First-principles data

| crystal | symmetry | theory | E_form [eV atom⁻¹] |
|---|---|---|---|
| Ba₅CaMg₃Sr₃ | Cmm2 | PET-MAD-S 1.6 (machine-learned potential) | -0.01 |